## 1T-vanadium(IV) sulfide, at 1.5 GPa
SCAN+rVV10 results
D(E) averaged from about 0.2 eV below to about 0.2 eV above E_F: 0.703 states/eV per atom
Fermi-surface average of v_F: 3.257 10⁵ m/s

## hafnium titanium tungsten carbide (HfTi₃WC₅) in R3m, no. 160
HSE12s results
D(E) averaged from about 0.2 eV below to about 0.2 eV above E_F: 0.152 states/eV per atom

## Ti2CrCoPt2Al2 in Pmmm, +1.5% uniaxial strain along [100]
v2-sregTM results
D(E) averaged from about 0.2 eV below to about 0.2 eV above E_F: 0.325 states/eV per atom
spin polarisation near the Fermi level: 78.12 %
highest spin moment of any atom: 1.292 Bohr magnetons

## ZrPb in Cmcm
TM results
D(E) averaged from about 0.2 eV below to about 0.2 eV above E_F: 0.573 states/eV per atom
Fermi-surface average of v_F: 3.152 10⁵ m/s

## Sc₂SeSi in R3̄m, no. 166
optB88-vdW results
D(E) averaged from about 0.2 eV below to about 0.2 eV above E_F: 0.227 states/eV per atom
Fermi-surface average of v_F: 4.967 10⁵ m/s

## ReCl6 in P-31m, -1% biaxial strain in the (0001) plane
rev-vdW-DF2 results
D(E) averaged from about 0.2 eV below to about 0.2 eV above E_F: 0.657 states/eV per atom
spin polarisation near the Fermi level: 53.78 %
highest spin moment of any atom: 0.747 Bohr magnetons
strain-induced change in total energy: 1.144 meV per atom
mean in-plane stress (negative in compression): -0.472 GPa

## OsRuFe2P4 in Pm
optB86b-vdW results
D(E) averaged from about 0.2 eV below to about 0.2 eV above E_F: 0.462 states/eV per atom
spin polarisation near the Fermi level: -29.67 %
highest spin moment of any atom: 0.228 Bohr magnetons

## yttrium palladium antimonide (YPd₆Sb) in P4/mmm, no. 123, +2.4% uniaxial strain along [001]
GGA-PBEsol results
D(E) averaged from about 0.2 eV below to about 0.2 eV above E_F: 0.369 states/eV per atom
strain-induced change in total energy: 3.889 meV per atom
tension-positive uniaxial stress: 3.228 GPa

## barium cadmium bismuth bromide (BaCdBiBr) in P4/nmm, no. 129
HSE results
D(E) averaged from about 0.2 eV below to about 0.2 eV above E_F: 0.079 states/eV per atom

## molybdenum(IV) sulfide in R3̄m, no. 166, on the lattice of NbS2
r2SCAN+SOC results
D(E) averaged from about 0.2 eV below to about 0.2 eV above E_F: 0.426 states/eV per atom
Fermi-surface average of v_F: 3.184 10⁵ m/s

## calcium titanium oxide (Ca₂Ti₂O₅) in P4/mmm, no. 123
PBEsol+U results
D(E) averaged from about 0.2 eV below to about 0.2 eV above E_F: 0.155 states/eV per atom

## LiScPdNi in F-43m
LDA results
D(E) averaged from about 0.2 eV below to about 0.2 eV above E_F: 0.512 states/eV per atom
Fermi-surface average of v_F: 4.707 10⁵ m/s